DFT results

| formula | space group | method | result |
|---|---|---|---|
| Al3 Ir1 Ni2 Zr3 | P-62m | r²SCAN | elastic stiffness constant C11 232 GPa; elastic stiffness constant C12 87.2 GPa; elastic stiffness constant C13 143 GPa; elastic stiffness constant C33 177 GPa; elastic stiffness constant C44 84.3 GPa |
| Ga1 La12 Ni5 | Immm | r²SCAN | avg. Bader vol. (La) 29.3 Å³; avg. Bader vol. (Ni) 23.8 Å³; avg. Bader vol. (Ga) 40.4 Å³ |
| Ca1 O6 Sn1 Y2 | R3 | r2SCAN with spin–orbit coupling | energy separation of the spin-split valence bands 0.00 meV; spin splitting ΔCB 0.00 meV |
| Cs4 Li1 Np3 O12 | I4/mmm | r2SCAN+U | nearest-neighbour Np–O distance 1.86 Å; nearest-neighbour Li–O distance 2.52 Å; nearest-neighbour Cs–O distance 3.11 Å |
| Al1 Pd1 Ti2 | Cmmm | r²SCAN | principal EFG component Vzz at the Ti site 1.38 ×10²¹ V/m²; electric field gradient asymmetry η at the titanium nucleus 0.02; size of the Ti NMR quadrupolar coupling CQ 8.25 MHz; frequency of the uppermost Ti NQR line 1.77 MHz; principal EFG component Vzz at the Pd site -3.78 ×10²¹ V/m²; electric field gradient asymmetry η at the palladium nucleus 0.60 |
| K2Zr(C2O4)3·2H2O | C2/c | r2SCAN+rVV10 shifted to the HSE06 gap | direct absorption edge (α = 1 μm⁻¹) 4.58 eV; calculated E_onset − Eg 0.15 eV; direct absorption edge (α = 10 μm⁻¹) 6.20 eV; 589 nm absorption coefficient due to k-conserving transitions 0.00 per μm; theoretical maximum power conversion efficiency of a 0.5 μm thick solar cell from direct absorption 0.0 % |
| Ni5 S2 Si1 | I4/mmm | r2SCAN+rVV10 | bare Drude plasma energy 3.01 eV; smallest principal value of unscreened ħω_p 0.77 eV; lowest plasmon energy 20.37 eV; localized surface plasmon resonance quality factor −ε1/ε2 at 633 nm 0.08; solar absorptivity of the opaque material 42 %; T_lum (film thickness 10 nm) 23 % |
| Eu1 Pd1 Tl2 | Cmcm | r²SCAN | modulus of elasticity in shear 13.0 GPa; tensile modulus 36.2 GPa; Poisson's ratio 0.39; theoretical density 11.1 g/cm3; bulk modulus −V(∂P/∂V) 51.7 GPa; elastic anisotropy index Aᵁ 6.6 |